Calculations on Nb2Pd (I4/mcm) (-0.8% biaxial strain in the (001) plane) with r²SCAN yield a density of states within about 0.2 eV of the Fermi level of 1.034 states/eV per atom, an energy relative to the unstrained cell of 2.407 meV/atom and a mean in-plane stress, positive in tension of -2.962 GPa.
Calculations on SrAuCuGe2 (I-4m2) (+2.25% biaxial strain in the (001) plane) with HSE yield a density of states within about 0.2 eV of the Fermi level of 0.282 states/eV per atom, an energy relative to the unstrained cell of 7.515 meV/atom and a mean in-plane stress, positive in tension of 2.569 GPa.
With rVV10, we obtain for SrAlPd2Ga (I-4m2) (on the lattice of SrMgPd2Ga) a density of states within about 0.2 eV of the Fermi level of 0.507 states/eV per atom.
Calculations on TaNi5 (Cmmm) with HSE yield a density of states within about 0.2 eV of the Fermi level of 0.421 states/eV per atom, a shear modulus (Hill average) of 90.61 GPa, a Young's modulus (Hill average) of 239.4 GPa, a Poisson's ratio (Hill average) of 0.321, a longitudinal speed of sound in a polycrystal of 5.486 km/s and a transverse speed of sound in a polycrystal of 2.814 km/s.
With r²SCAN, we obtain for CrCoPt2 (P4/mmm) (remark: doubtful) a density of states within about 0.2 eV of the Fermi level of 0.726 states/eV per atom, a mean Fermi velocity of 4.196 10⁵ m/s and a spin polarisation near the Fermi level of 22.95 %.
Calculations on Heusler ScPd2Sn with GGA-PBEsol yield a density of states within about 0.2 eV of the Fermi level of 0.479 states/eV per atom, a mean Fermi velocity of 4.972 10⁵ m/s, a Drude plasma energy (mean over directions) of 4.357 eV and a resistivity times mean free path, ρλ (mean over directions) of 14.15 10⁻¹⁶ Ω m².
Calculations on LaPt2Al2B (P4/mmm) with DFT-LDA yield a density of states within about 0.2 eV of the Fermi level of 0.574 states/eV per atom.
With DFT-LDA, we obtain for Pt5IrGe2Si (Amm2) a density of states within about 0.2 eV of the Fermi level of 0.302 states/eV per atom.
Calculations on NbCu2 (Immm) (on the lattice of NbPd2) with HSE yield a density of states within about 0.2 eV of the Fermi level of 0.469 states/eV per atom and a mean Fermi velocity of 4.440 10⁵ m/s.
With vdW-DF-cx, we obtain for Cu2Tl2STe3 (C2) a density of states within about 0.2 eV of the Fermi level of 0.133 states/eV per atom.
With HSE, we obtain for Zr4RuCu (Cmmm) (-1% biaxial strain in the (100) plane) a density of states within about 0.2 eV of the Fermi level of 0.497 states/eV per atom, an energy relative to the unstrained cell of 2.618 meV/atom and a mean in-plane stress, positive in tension of -2.164 GPa.
Calculations on Pd2In3 (P-3m1) (-1% uniaxial strain along [11-20]) with TASK yield a density of states within about 0.2 eV of the Fermi level of 0.259 states/eV per atom.